Calculated properties

| crystal | symmetry | case | method | surface energy [J/m²] |
|---|---|---|---|---|
| spinel MnCr<sub>2</sub>S<sub>4</sub> | Fd-3m, cubic | (111) surface plane | r2SCAN meta-GGA | 1.01 |